m-zirconium dioxide, Sc_Zr, μ_tot(q = 0) = 1 μB, μ_tot(q = -1) = 0 μB by HISS (remark: the same atoms are lower as another defect; such values missed their lab check) => effective vibrational energy ħΩ of the charge 0 state along the 0/-1 configuration coordinate 38 meV, lattice relaxation energy in charge state -1, starting from the relaxed structure of charge state 0 1.48 eV, Huang–Rhys factor on the q = -1 potential energy surface, starting from the q = 0 structure 33, effective vibrational energy ħΩ of the charge -1 state along the 0/-1 configuration coordinate 40 meV, free-to-bound emission linewidth at 0 K (electron capture in charge state 0) 0.61 eV
amorphous oxide of In and Zn in the atomic ratio 1:1, Zn atom (bonded to 4 O; 3.50 Å from the defect) at an O vacancy (charge 0; the missing O was bonded to 1 In and 2 Zn; nearest metals In at 1.2 Å, Zn at 1.8 Å, Zn at 1.8 Å, In at 3.4 Å and Zn at 3.5 Å) by HSE06 on r2SCAN geometries (remark: such values missed their lab check; a learned potential made the glass) => C_Q (e²qQ/h) of ⁶⁷Zn -9.0 MHz
Co_5 cluster on the bare buckled-dimer Si(100) surface in its p(2×2) cell, lowest-energy structure found, unreacted with the surface by r2SCAN+rVV10 (remark: this method missed its lab check; an atom lies within the surface; may include a change of the surface itself; the intact adatom is only metastable; rests on an intact structure that is metastable against reacting with the surface) => detachment energy of one atom to an isolated adatom 0.29 eV
cubic iridium (Ir) [Fm-3m, cubic], free-standing (111) slab, 3.11 nm thick,, 14 atomic layers thick, top surface covered by an ordered nitrogen overlayer at 7.8 atoms nm⁻² by PBEsol on rescaled r2SCAN geometries (remark: not checked against measurements) => energy of adsorption per nitrogen atom from 1/2 N2, negative when bound, neglecting zero-point vibrations 0.02 eV
β-Si3N4(0001) with 6.0 NH2 and 6.0 NH per nm², band of the Si-N stretch of NH2 bonded to Si (2 modes per cell) at the reacting site after the step N-H* + SiPh(OMe)3 → N-SiPh(OMe)2* + MeOH, 1.5 nm² cell by GGA-PBEsol (remark: not checked against measurements; the product may have lower forms; rough, from few k-points) => infrared band strength per cell, summed over the two in-plane axes 220 km/mol
amine-functionalized monoclinic HfO2(001) bearing 3.8 bridging NH2 and 3.8 bridging OH groups per square nanometer, O atom (bonded to C, and to Hf of the surface; accepting an H bond from N) of intact adsorbed HCOOH, adsorbate coverage of 0.95 per nm² by r2SCAN ΔSCF on r2SCAN+rVV10 geometries (remark: not checked against measurements; the surface is metastable, as it has a lower form; at best metastable, as a reacted form is lower) => initial-state contribution to the O 1s core-level shift relative to O bonded to C in gas-phase HCOOH 0.69 eV
gaseous V(OH), name: hydroxovanadium by binary-encounter-Bethe (BEB) theory on G0W0 levels//ωB97X-D3(BJ) (remark: not checked against measurements) => electron-impact total ionization cross section (TICS) at 50 eV 6.85 Å², electron-impact total ionization cross section (TICS) at 70 eV 7.20 Å², electron-impact total ionization cross section (TICS) at 100 eV 7.11 Å², electron-impact total ionization cross section (TICS) at 200 eV 5.92 Å², electron-impact total ionization cross section (TICS) at 500 eV 3.67 Å², electron-impact total ionization cross section (TICS) at 1000 eV 2.27 Å²
C adatom with one dangling bond and three Si back-bonds, positioned over a second-layer C, near the 4H-SiC/SiO2 interface on the polar faces, 0.5 Å into the amorphous SiO2 from interface 1, the Si face, (0001), of 4H-SiC against SiO2, total charge 0, reaction: among the atoms of C• + H2O, a step that breaks Si-C and O-H and forms C-H by HISS (remark: one path at one site in one model; a more direct path may be much lower; the start is hardly a minimum; not checked against measurements) => forward reaction barrier 0.01 eV
H at an interstitial site in amorphous Sn-Zn oxide (Sn:Zn = 1:1 at. ratio), number of atoms: 155, sample index: 6 by DD-PBE0 (remark: a learned potential made the glass; not checked against measurements) => (+1/-1) CTL below the CBM (minimum-energy site for each charge, hydridic H only at -1) -0.75 eV, (+1/-1) charge transition level below the conduction band minimum, between the most stable site of each charge state -0.64 eV
gas-phase ion-pair formation e⁻ + BPhCl2 → BPhCl⁺ + Cl⁻ + e⁻ by r2SCAN-D4//ωB97X-D3(BJ) (remark: not checked against measurements) => thermochemical threshold at 0 K 7.95 eV
hydroxylated bixbyite Y2O3(111), with 3.1 bridging OH per nm², surface Y atom (bonded to 5 O, and to S of the adsorbate; 1.5 Å below the adsorbate-free surface's top heavy atom) beside reacted EtSH (split into C2H5S (on Y) and H (on O)), coverage 0.52 per nm² by r2SCAN on r2SCAN+rVV10 geometries (remark: other products may be lower) => net Bader charge of the yttrium atom in the ground state 2.19 e, final-state partial charge on Y from Bader analysis, including the charge of the core hole 2.47 e
amorphous In2O3 (a-In2O3), In atom (bonded to 5 O; 2.77 Å from the defect) at an O vacancy holding two H (charge +2; as one H on metal and a hydroxyl; the missing O was bonded to 4 In; nearest metals In at 2.1 Å, In at 2.1 Å, In at 2.4 Å, In at 2.6 Å and In at 3.5 Å) by r²SCAN (remark: such values missed their lab check, which had only other elements; a learned potential made the glass) => ¹¹⁵In NMR quadrupolar coupling parameter C_Q -174 MHz, EFG tensor asymmetry 0.54